Simulation summary

Formula	Space group	System	Functional	Remark	Result
polar Pca2₁ phase of Hf0.25Zr0.75O2 with 6.25 cat.% Sr and compensating vacancies on 3.12% of O sites	-	stress-free, one Zr23Hf7Sr2O62 SQS, monodomain, 1 = long axis, 3 = polarization direction with fluorite as the nonpolar reference	r2SCAN+rVV10	not checked against measurements	33 component of the piezoelectric stress tensor e -1.55 C/m2; 31 component of the piezoelectric stress tensor e -1.25 C/m2; 32 component of the piezoelectric stress tensor e -1.98 C/m2; 15 component of the piezoelectric stress tensor e -0.29 C/m2; 24 component of the piezoelectric stress tensor e 0.54 C/m2
amorphous oxide with a metal composition of In:Ga:Zn = 1:4:1	-	Ga atom (bonded to 4 O; 3.78 Å from the defect) at interstitial H (charge +1; as a hydroxyl; nearest metals Zn at 2.4 Å, Ga at 2.6 Å, In at 2.7 Å, Ga at 2.9 Å and Ga at 3.3 Å)	DFT-r2SCAN	such values missed their lab check; a learned potential made the glass	⁷¹Ga quadrupolar coupling constant C_Q 22.5 MHz; asymmetry ηQ of the quadrupole coupling tensor 0.32
reaction Ni(cyclo[C(CHCH3)CHCHCHCH])(EtCp)* → Ni(EtCp)* + cyclo[C(CHCH3)CHCHCHCH]* on Al-terminated NiAl(100)	-	-	optB88-vdW//rev-vdW-DF2	this method puts whole depositions too far uphill; a bond is so stretched that an adsorbate may be little more than its pieces	reaction energy relative to isolated adsorbed species, without coadsorbate interactions -0.70 eV
polar o-phase (Pca21) Hf0.5Zr0.5O2 (100) film with 6 layers of metal ions and vacuum on both sides	-	spontaneous polarization along c, alternate-plane Hf/Zr ordering, 1×2 surface cell, unterminated, 2 Sm_Hf and 1 V_O in a 51 Å² cell, dopants in the central cation layers	one-shot HSE06 on r2SCAN+rVV10 orbitals and geometries	not checked against measurements; the doped film is only metastable; the k-mesh can miss a band edge; 4f levels left out	ionisation energy at the face with the higher vacuum level before doping 8.15 eV; IE at the face with the lower vacuum level in the undoped film 8.42 eV; χ, face with the higher vacuum level pre-doping 3.07 eV; EA of the face with the lower vacuum level before doping 3.33 eV; theoretical Eg (counting any surface states) 5.09 eV
amorphous In-Ga-Zn oxide (In:Ga:Zn = 3:2:1)	-	O atom (neighbours Ga at 1.88 Å (which has 6 O), Ga at 1.92 Å (5 O), Zn at 1.94 Å (4 O), Zn at 2.37 Å (5 O)), defect-free, quenched sample 6	HSE06 ΔSCF on r2SCAN geometries	not checked against measurements; a learned potential made the glass	ΔBE(O 1s) relative to the O mean in the defect-free film 0.05 eV
β-Ga2O3	C2/m, no. 12	Be–Al complex (Be_Ga–Al_Ga), charge +1, spin 1, on the Ga site with 4 O at a mean 1.84 Å and the Ga site with 6 O at a mean 2.00 Å, about C1 symmetry, nucleus: O with 3 Ga at 1.87 to 1.98 Å, 4.65 Å from the atom with the most spin	DD-PBE0 on HSE06 geometries	-	¹⁷O isotropic hyperfine coupling constant -24.2 MHz; ¹⁷O anisotropic HFCC A_aniso (A∥ = A_iso + 2A_aniso) -17.5 MHz; ¹⁷O CQ 1.74 MHz; spin-up minus spin-down electron count in the atom's Voronoi cell 0.203 electrons
Si	-	Se–Al complex (Se_Si–Al_Si), charge 0, spin 1/2, about C3v symmetry, nucleus: Si with 4 Si at 2.36 Å, 4.5 Å from the atom with the most spin, mean of 3 alike	DFT-HSE06	probably depends on the cell's size	spin-up minus spin-down electron count in the atom's Voronoi cell 0.001 electrons; site-projected net spin of s character (PAW sphere) 0.001 electrons
4H-SiC	-	C–S complex (C_i–S_C), C(h) site, total magnetization 1 μ_B (q = +1) and 0 μ_B (q = 0), metastable structure at q = 0	DD-r2SCAN	other motions may carry the capture; such barriers missed their lab check, and real ones can be far lower	Marcus activation energy for electron capture by the defect in charge state +1 0.53 eV
GaAl7N8	Cm, no. 8	substitutional Pd on the Ga site (Pd_Ga), chemically ordered alloy	r2SCAN with HSE06 band edges	such peaks were too low in GaN	emission maximum assuming radiative hole capture by a center of charge -1 2.25 eV
bare bixbyite-type In2O3(111)	-	ligand transfer O* + COF2 → O-COF* + F*, which hands F to a top In atom (originally bonded to 5 O), periodic surface cell, 1.78 nm² in area	ωB97M-V//r2SCAN+rVV10	not checked against measurements; a barrierless path may exist; a higher saddle may lie on the way; the saddle covers only a later part of the step; the saddle covers only part of the step	activation barrier in the reverse direction 0.04 eV
GaP (F-43m) with B on 3.12% of the Ga sites (7.7×10²⁰ cm⁻³)	-	periodic array of neutral dopants, at the undoped r2SCAN lattice, no spin-orbit coupling	TASK on r2SCAN geometries	not checked against measurements	energy of the L-point electron valley measured from the conduction-band edge, without doping 0.232 eV; change in L-valley energy upon doping, measured from the conduction band edge -0.019 eV; conduction valley offset ΔEΓ from the band edge (undoped host) 0.797 eV; change from undoped to doped in the band-edge-referenced energy of the conduction valley at k = 0 -0.002 eV
gaseous Si(nBu)F3	-	name: butyltrifluorosilane	binary-encounter-Bethe (BEB) theory on Hartree-Fock orbitals with an ωB97M-V threshold	this method missed its lab check	total electron ionization (EI) cross-section maximum 14.6 Å²
reaction AlH3(N(CH3)3)* → AlH3* + N(CH3)3* on Al-terminated Al3Ti(110) precovered with 7.1 CH3 per nm²	-	slab area 1.4 × 10⁻¹⁴ cm² per cell	rev-vdW-DF2	the layer has a lower arrangement that the search missed; the search may have missed a lower arrangement of the layer; the layer is metastable	Al-N separation at the saddle point for the dissociating bond 3.02 Å; ν_imag of the transition state (magnitude, slab frozen) 24 cm⁻¹; zero-point energy correction to the forward activation energy -0.06 eV
MoN	Pnma, no. 62	vacancy-mediated Ge diffusion, replacing molybdenum, paired with a molybdenum vacancy, with b < c < a	DFT-r2SCAN	this method missed its lab check; the perfect host can distort, which makes this less sure; a structure wasn't relaxed in its final electronic state	Ea for diffusion at constant cv 1.68 eV
reaction 1/3 [CuCl]3(g) + 1/2 H2O(g) → Cu(s) + 1/4 O2(g) + HCl(g)	-	-	ωB97M(2) with measured sublimation enthalpies	the same calculation in ωB97M-V missed its lab check	ΔrH(298 K) 1.34 eV
polar orthorhombic (Pca21) HfO2 with Y on 6.25% of the cation sites, Gd on 6.25% of the cation sites and compensating vacancies on 3.12% of the O sites	-	stress-free, one quasi-random Hf28Y2Gd2O62 cell, lowest unconstrained path found for polarization reversal in 32 formula units	HSE06 on r2SCAN+rVV10 geometries	not checked against measurements	energy barrier for polarization reversal 34.6 meV per formula unit